First-principles data

## GaInS2Se in Cmc21, 2D form, 1 monolayer
PET-OMAD-S+D3(BJ) (machine-learned potential) results
formation energy per atom: -0.60 eV/atom

## ScYK2Te8 in P422
PET-OMat-S (machine-learned potential) results
formation energy per atom: -0.89 eV/atom

## TaNaN2 in I-42d
r²SCAN+D3(BJ)-ATM results
formation energy per atom: -1.10 eV/atom

## NiTi2 in Fd-3m
DFT-PBEsol results
formation energy per atom: -0.29 eV/atom
measured: formation enthalpy -80.4 kJ/mol (298 K)

## WV3B8 in P6/mmm
MACE-MPA-0 (machine-learned potential) results
formation energy per atom: -0.60 eV/atom

## ReW2S4Se2 in Cm
rVV10 results
formation energy per atom: -0.57 eV/atom

## Ta6CN5 in Amm2
PET-MAD-S 1.6 (machine-learned potential) results
formation energy per atom: -1.15 eV/atom

## Co2TiSc in Fm-3m
optPBE-vdW results
remark: doubtful: it includes the strain energy of another functional's geometry
formation energy per atom: -0.39 eV/atom